{"formula": "bixbyite In2O3", "case": "In vacancy complexed with a H interstitial defect (V_In–H_i), charge -1, spin 1/2, on the In site with 6 O at a mean 2.19 Å, about C1 symmetry, nucleus: In with 6 O at 2.13 to 2.25 Å, 2.25 Å from the atom with the most spin", "xc": "r²SCAN on HSE06 geometries", "remark": "this charge is never the stable one; the isotropic part lacks core polarization", "¹¹⁵In isotropic hyperfine constant [MHz]": -72.5, "¹¹⁵In dipolar hyperfine coupling T (A∥ = A_iso + 2T) [MHz]": -2.66}
{"formula": "ZnGaInO4", "sg": "#10", "case": "In-site Sn complexed with the Ga vacancy (SnIn–VGa), Ga and Zn ordered in rows, charge -1, spin 1/2, on the In site with 6 O at a mean 2.19 Å, about C1 symmetry, nucleus: In with 6 O at 2.13 to 2.31 Å, 4.82 Å from the atom with the most spin", "xc": "HSE", "remark": "the isotropic part lacks core polarization", "¹¹⁵In isotropic hyperfine constant [MHz]": -4.05, "¹¹⁵In dipolar hyperfine coupling T (A∥ = A_iso + 2T) [MHz]": 0.17}